Computed values

formula  symmetry  case  functional  result
AgPt2Ti  P-6m2  on the lattice of TiAgAl2  DFT (PBEsol)  mean distance to the nearest neighbour 2.711 Å; mean distance from the Pt site to its 12 nearest neighbours 2.835 Å
TiC2  P6/mmm  on the lattice of TiB2  DFT (PBEsol)  mean distance to the nearest neighbour 1.949 Å; mean distance from the C site to its 3 nearest neighbours 1.743 Å